Calculated properties

With PBEsol ΔSCF on HSE06 geometries, we obtain for an O atom (bonded to 2 Si at 1.65 Å with an angle of 149°; 3.5 Å from the defect's centre; 0.2 Å into the Si from the interface) at an O vacancy (charge 0; 2.8 Å into the amorphous Al2O3 from the interface) in a stack of Al₂O₃ layer on the (001) surface of silicon (remark: atoms' shifts narrowly missed their lab check; one small model of the interface) an O 1s CLS vs. the same atom with the defect absent of -0.08 eV, an initial-state part of the defect-induced O 1s BE shift (same atom, with vs. without the defect) of -0.08 eV and a final-state (screening) contribution to the O 1s binding energy shift relative to the same atom in the defect-free structure of 0.00 eV.